Calculations on CoRh₂IrAl₄ in R-3m, No. 166 with r²SCAN yield a d(log moment)/d(log volume) of 2.44 and a bulk modulus under hydrostatic loading of 204 GPa.
Calculations on Hf2ZrTaCo8 in R3m with r²SCAN yield a d(log moment)/d(log volume) of 1.56 and a bulk modulus under hydrostatic loading of 191 GPa.
With r²SCAN, we obtain for Ca₃Ni₄Sn₄ in I-43m, No. 217 a d(log moment)/d(log volume) of 1.62 and a bulk modulus under hydrostatic loading of 79.5 GPa.
Calculations on Y₅In₃S in P6₃/mcm, No. 193 with r²SCAN yield a d(log moment)/d(log volume) of 2.35 and a bulk modulus under hydrostatic loading of 62.5 GPa.
Calculations on TiPdCuAu in I-4m2 with r²SCAN yield a d(log moment)/d(log volume) of 1.38 and a bulk modulus under hydrostatic loading of 171 GPa.
With r²SCAN, we obtain for ScAgIn in P6₃/mmc, No. 194 a d(log moment)/d(log volume) of 0.16 and a bulk modulus under hydrostatic loading of 79.2 GPa.
In the lab, TaSe2 (phase not stated) shows a bulk modulus of 44 GPa. With r²SCAN+rVV10, we obtain for TaSe2 in P-6m2 a d(log moment)/d(log volume) of 0.64 and a bulk modulus under hydrostatic loading of 35.8 GPa.
With r²SCAN, we obtain for Y₁₂Co₅Sb in Immm, No. 71 a d(log moment)/d(log volume) of 2.27 and a bulk modulus under hydrostatic loading of 56.5 GPa.
With r²SCAN, we obtain for Tb₂Co₃Ge₅ in Ibam, No. 72 (remark: 4f moments left out) a d(log moment)/d(log volume) of 2.23 and a bulk modulus under hydrostatic loading of 125 GPa.
Calculations on Y2CoGa2 in C2/m with r²SCAN yield a d(log moment)/d(log volume) of 1.05 and a bulk modulus under hydrostatic loading of 74.9 GPa.
With r²SCAN, we obtain for Cr₄Zn₂CN in P-3m1, No. 164 a d(log moment)/d(log volume) of 1.93 and a bulk modulus under hydrostatic loading of 132 GPa.
Calculations on La₃Y₃Si₄ in Amm2, No. 38 with r²SCAN yield a d(log moment)/d(log volume) of 3.63 and a bulk modulus under hydrostatic loading of 62.4 GPa.